| compound | symmetry | theory | remark | bulk modulus [GPa] |
|---|---|---|---|---|
| tetragonal ScMnGe | P4/nmm | r²SCAN | doubtful | 92 |
| Zr2TeSe | Amm2 | HSE06 | - | 114 |
| rhombohedral CoPtGe4 | R-3m | PBEsol | - | 137 |
| ScGaAl8N10 | Cm | PET-MAD-S 1.6 (machine-learned potential) | - | 189 |